In-As bond breaking by OH⁻(aq) in InAs modeled as an In(OH)2(H2O)-AsH2 cluster, 6 further explicit waters, etchant at 1 mol/L, hydrolysis by LC-ωPBE-D3(BJ)/SMD//B3LYP-D4 (remark: this method missed its lab check; the change with temperature is unreliable; the metal has fewer neighbors than in many solids, so may react far more easily than its film; the metal may hold too few waters; ωB97M-V's barriers on metals are below measured ones) => log10 of the per-bond transition state theory rate in s⁻¹ at 80 °C in 1 M etchant -2.0
AlH(CH3)2* dissociation to AlH(CH3)* and CH3* on the Al-terminated Al3Ti(110) surface at a precoverage of 6.4 I nm⁻², 1.4 nm² cell by harmonic transition-state theory on rev-vdW-DF2 (remark: this method missed its lab check on clean surfaces' barriers; the surface itself rearranges; the layer rearranges into a lower form than its reference; an adsorbed state may be short-lived; the layer has a lower arrangement that the search missed; counts from the reactant's rearranged layer) => log10 k_fwd (s⁻¹) at 200 °C 6.3, log10 k_fwd (s⁻¹) at 300 °C 7.3, log10 k_fwd (s⁻¹) at 400 °C 8.0